With hybrid DFT (HSE06), we obtain for a (110) slab of LiBi3O4At2 (Amm2) (slab thickness = 4.0 Å) an average nearest-neighbor distance ⟨dNN⟩ of 2.228 Å, a film thickness measured between the outermost atomic centers of 2.449 Å and a separation of the closest pair of atoms of 1.902 Å.
Calculations on a (010) slab of BeZnTe2 (beryllium zinc telluride) (Pna21) (slab thickness = 4.1 Å) with hybrid DFT (HSE06) yield an average nearest-neighbor distance ⟨dNN⟩ of 2.410 Å, a film thickness measured between the outermost atomic centers of 2.682 Å and a separation of the closest pair of atoms of 2.351 Å.